Simulation summary

Compound	Space group	Case	Theory	Remark	Result
alpha-Al2O3	R-3c	C on O's site next to a vacancy of O, charge +1, spin 1/2, about C1 symmetry, nucleus: Al with 4 O at 1.77 to 2.03 Å and 1 C at 1.87 Å, 1.87 Å from the atom with the most spin	PBEsol on HSE06 geometries	the isotropic part lacks core polarization	isotropic hyperfine parameter a for ²⁷Al -28.4 MHz; ²⁷Al anisotropic hyperfine constant b (A∥ = a + 2b) 2.61 MHz
vacuum-separated HfO2 (-101) slab containing 8 cation layers and constructed from the monoclinic structure (space group P21/c)	-	with 3 × (O replaced by 2 F) on each face per 35 Å² cell	r²SCAN+rVV10	not checked against measurements	mean bond length of F bound to 2 cations (inside the film) 2.18 Å; mean Bader charge of F bound to 2 cations (inside the film) -0.78 e
5-layer stack of H-MoTe2 in AbA CaC AbA CaC AbA stacking	-	sites lettered from the bottom, anions in capitals	r²SCAN+rVV10	not checked against measurements	difference in mean electrostatic potential at the atomic sites (layer 5 minus layer 4, counted from the bottom) -54.9 mV; 2D electron density gained by layer 5 from layer 4 beneath it 1.64 ×10¹² cm⁻²
P-4m2 Si3Ge with 2.5×10²⁰ In atoms/cm³ occupying 0.694% of the Si positions	-	ordered alloy, periodic array of neutral dopants, site beside 2 Si and 2 Ge, at the undoped r2SCAN lattice, site symmetry mm2, no spin-orbit coupling	LAK on r²SCAN geometries	the same calculation in HSE06 missed its lab check; another form is close in energy, and other methods may prefer it	computed E_g(doped) − E_g(undoped), taken between host-like band edges -0.098 eV
diamond cubic Si	Fd-3m	complex formed by the F interstitial and substitutional B, charge 0, C1 but nearly Cs symmetry, local vibrational mode: the 3rd highest of 4	RPBE at r²SCAN's lattice	-	ω_harm (64-site cell, 1 k-point) 614 1/cm
gaseous Sn(tBu)⁺	-	singlet, cation of: (tert-butyl)tin	ωB97X-D3(BJ)	-	center–ligand internuclear distance R(Sn–C) 2.120 Å
an isolated pair of neutral He and B atoms	-	lowest electronic state found, head-on collision, by centre-of-mass energy	scalar-relativistic ωB97M-V	not checked against measurements	classical turning point at 1000 eV 0.0920 Å
GaAs(110) with one OH on each top Ga and one H on each top As, with adsorbed SiCl4	-	coverage 0.74 per nm², intact	RPBE-D3//r²SCAN+rVV10	not checked against measurements; the surface is metastable, as it has a lower form; at best metastable, as a reacted form is lower in r2SCAN+rVV10	energy of adsorption, negative when adsorption is favorable -0.34 eV